DD-RSH-CAM gives a Mg_Dy center in Dy1 P1 S4 (I41/acd) (on the 8a site, fractional coordinates 0, 0.25, 0.38) (remark: 4f levels left out) a (+/−) transition level above the valence band of 0.92 eV and a (+/−) transition level below the conduction band of 2.79 eV.
r2SCAN+rVV10 with HSE06 band edges gives a Be_i center in Be1 Te2 Zn1 (Pmn21) a (2+/+) double donor level above the valence band of 1.30 eV, a (2+/+) double donor level below the conduction band of 1.33 eV, a (+/0) donor level above the valence band of 1.41 eV, a (+/0) donor level below the conduction band of 1.21 eV, a (0/−) acceptor level above the valence band of 2.08 eV and a (0/−) acceptor level below the conduction band of 0.55 eV.
HSE06 hybrid DFT predicts that O vacancy in monoclinic ZrO2 (P21/c) (site 4e at 0.43 0.17 0.66) (remark: further charges may be stable) has a (2+/+) double donor level above the valence band of 3.72 eV, a (2+/+) double donor level below the conduction band of 1.53 eV, a (+/0) donor level above the valence band of 4.14 eV and a (+/0) donor level below the conduction band of 1.12 eV.
HSE06 hybrid DFT gives the (V_Al + Ga_Al) complex in θ-alumina (C2/m) (remark: Ga_Al–v_Al(-3) may not be converged) a (2−/3−) triple acceptor level above the valence band of 2.41 eV and a (2−/3−) triple acceptor level below the conduction band of 4.15 eV.
HSE06 hybrid DFT predicts that F on Se's site in CdZnSe2 (I-42d) (remark: further charges may be stable) has a (+/−) transition level above the valence band of 1.78 eV and a (+/−) transition level below the conduction band of 0.12 eV.
HSE06 hybrid DFT predicts that a S_Sb center in Rb1 S2 Sb1 (P-1) (2i site at (0.31, 0.42, 0.85)) has a (+/−) transition level above the valence band of 1.03 eV and a (+/−) transition level below the conduction band of 1.66 eV.
r2SCAN with HSE06 band edges gives a V_Na center in K1 Na1 S1 (Pnma) (remark: further charges may be stable) a (0/−) acceptor level above the valence band of 1.01 eV and a (0/−) acceptor level below the conduction band of 2.61 eV.
r2SCAN with HSE06 band edges predicts that a cobalt substitutional on erbium in KErO2 (R-3m) (remark: further charges may be stable; 4f levels left out) has a (3+/2+) triple donor level above the valence band of 0.08 eV, a (3+/2+) triple donor level below the conduction band of 5.56 eV, a (2+/+) double donor level above the valence band of 0.80 eV, a (2+/+) double donor level below the conduction band of 4.83 eV, a (+/0) donor level above the valence band of 1.33 eV and a (+/0) donor level below the conduction band of 4.31 eV.
r2SCAN with HSE06 band edges gives a Li_i center in H3 N1 O6 Sr2 (P-62m) a (+/0) donor level above the valence band of 2.81 eV and a (+/0) donor level below the conduction band of 1.93 eV.
PBE0 predicts that the (V_Si + V_N) complex in disilicon dinitride oxide (Cmc21) (remark: v_N–v_Si can rearrange into a lower defect) has a (2+/+) double donor level above the valence band of 0.79 eV and a (+/0) donor level above the valence band of 1.34 eV.
HSE06 hybrid DFT gives a N_O center in Ge1 O6 Se2 (Pa-3) a (3+/2+) triple donor level above the valence band of 0.74 eV, a (3+/2+) triple donor level below the conduction band of 4.35 eV, a (0/−) acceptor level above the valence band of 2.57 eV and a (0/−) acceptor level below the conduction band of 2.53 eV.
HSE06 hybrid DFT gives a V_Cu center in chalcopyrite copper aluminum disulfide (I-42d) a (0/−) acceptor level above the valence band of 0.21 eV and a (0/−) acceptor level below the conduction band of 2.95 eV.
HSE06 hybrid DFT gives an O_i center in Al4 Ba3 O9 (P-1) (remark: further charges may be stable) a (0/2−) transition level above the valence band of 2.71 eV and a (0/2−) transition level below the conduction band of 2.71 eV.
DD-RSH-CAM gives Si on Ga's site in Cu3Ga3Te4Se2 (C2) (site 4c at 0.12 1.0 0.86) a (+/0) donor level above the valence band of 1.45 eV, a (+/0) donor level below the conduction band of 0.21 eV, a (0/−) acceptor level above the valence band of 1.55 eV and a (0/−) acceptor level below the conduction band of 0.11 eV.
r2SCAN+rVV10 with HSE06 band edges gives Sb vacancy in Ga4Sb3As (I-42m) (site 4d at 0 0.5 0.25) a (+/−) transition level above the valence band of 0.20 eV and a (+/−) transition level below the conduction band of 0.67 eV.
HSE06 hybrid DFT gives the (V_Sc + Mg_Sc) complex in cubic scandium oxide (Ia-3) a (0/−) acceptor level above the valence band of 1.39 eV and a (0/−) acceptor level below the conduction band of 4.30 eV.